{"compound": "Sc3PdZn8", "space_group": "R3m", "method": "DFT (r2SCAN)", "states at the Fermi level per eV per atom of its element (Sc 3d)": 1.18, "states at the Fermi level per eV per atom of its element (Pd 4d)": 0.16, "states at the Fermi level per eV per atom of its element (Zn 3d)": 0.013}
{"compound": "Sn3TeSe6", "space_group": "P21/m", "method": "r2SCAN+rVV10", "field gradient Vzz (Te) [×10²¹ V/m²]": -22.1, "field gradient's asymmetry (Te)": 0.03}